DFT results

clean Rh(111), surface Rh atom (bonded to H and 9 Rh, and to S of the adsorbate; 0.1 Å above the adsorbate-free surface's top heavy atom; one of 2 alike) beside reacted H2S (split into S (on Rh) and 2 × H (on Rh)), 1.01 nm⁻² coverage by r2SCAN on r2SCAN+rVV10 geometries (remark: other products may be lower) => atoms-in-molecules (AIM) charge on Rh in the ground state 0.07 e, q_Bader(Rh) with the core hole (hole charge included) -0.05 e